First-principles data

DD-r2SCAN gives substitutional calcium on the hafnium site adjacent to interstitial fluorine in m-HfO2 (N↑ − N↓ equivalent to 1 μB at q = -2 and 0 μB at q = -3, higher-lying local minimum at q = -2) (remark: one charge is never the lowest (negative U); such barriers missed their lab check, and real ones can be far lower) a classical thermal barrier for electron capture from the 1D configuration-coordinate model, starting charge state -2 of 0.83 eV and a Marcus-theory energy barrier to electron capture, initial charge -2 of 1.03 eV.
r2SCAN+rVV10 predicts that NO adsorption on GaN(0001) covered by OH on 0.75 and H2O on 0.25 of the top Ga atoms (molecular adsorption, coverage 0.95 nm⁻²) (remark: the slab has an unscreened polarization field; the surface is metastable, as it has a lower form) has a surface preparation energy (distortion to the adsorption geometry) of 0.01 eV, a molecular deformation energy on adsorption of 0.00 eV, an adsorbate-slab interaction energy, excluding deformation energies of -0.23 eV, an adsorption energy contribution from nonlocal vdW correlation of -0.09 eV, a change in zero-point energy upon adsorption of 0.03 eV and a maximum harmonic frequency of the adsorbate of 1934 cm-1.